Calculated properties

Crystal & Space group & System & Theory & Oxygen-17 hyperfine interaction tensor eigenvalue closest to zero [MHz] & Oxygen-17 hyperfine interaction tensor eigenvalue with the middle absolute value [MHz] & ¹⁷O A-tensor eigenvalue of largest magnitude [MHz] & Core contribution to the ¹⁷O Fermi contact term [MHz] \\
\hline
ZnGaInO$_4$ & P2/m & Ga-site Cr, Ga and Zn ordered in rows, charge +1, spin 1, about Cs symmetry, nucleus: O with 1 Cr at 1.90 Å and 3 In at 2.23 to 2.27 Å, 1.9 Å from the atom with the most spin & HSE06 hybrid DFT & -0.32 & 0.63 & 6.80 & 0.57 \\